Ca4GeTeSe4 (I4/m) by PBEsol → enthalpy of formation -1.58 eV atom⁻¹
LaLiCdAs2 (P3m1) by rSCAN (remark: doubtful: it includes the strain energy of another functional's geometry) → enthalpy of formation -1.08 eV atom⁻¹
Bi2S2Se (Immm) by MS-B86bl → enthalpy of formation -0.22 eV atom⁻¹
Ce4CuIn3 (P4/mmm) by optPBE-vdW (remark: doubtful: it includes the strain energy of another functional's geometry) → enthalpy of formation -0.28 eV atom⁻¹
Ru2CoNiAl4 (Immm) by PBEsol → enthalpy of formation -0.68 eV atom⁻¹
Ba4SnBr10 (I4/m) by LDA (remark: doubtful: it includes the strain energy of another functional's geometry) → enthalpy of formation -2.22 eV atom⁻¹
Sr2Pd4ZnPb3 (P-4m2) by r2SCAN → enthalpy of formation -0.55 eV atom⁻¹
L21 ZrPd2In by HSE06 → enthalpy of formation -0.88 eV atom⁻¹
hafnium oxide (Pbca) by PBEsol → enthalpy of formation -3.63 eV atom⁻¹ [observed: HfO2 (hafnia): formation enthalpy -1113 kJ/mol, or -3.8457 eV/atom (298.15 K)]
WTiMo2S8 (Imm2) by r2SCAN+D3(BJ) → enthalpy of formation -1.09 eV atom⁻¹
GdFeGe2 (Cmcm) by MACE-MPA-0 (machine-learned potential) → enthalpy of formation -0.49 eV atom⁻¹
FeCoAl2 (P4/mmm) by RPA@PBEsol (remark: doubtful: it includes the strain energy of another functional's geometry) → enthalpy of formation -0.37 eV atom⁻¹
CoCuAl (F-43m) by PBEsol → enthalpy of formation 0.23 eV atom⁻¹
Cr6SnP (Pm-3) by r2SCAN+rVV10 → enthalpy of formation 0.16 eV atom⁻¹
Ca2Au2Ag3 (C2/m) by PBEsol → enthalpy of formation -0.44 eV atom⁻¹
CsGeBi (P63mc) by r2SCAN → enthalpy of formation -0.23 eV atom⁻¹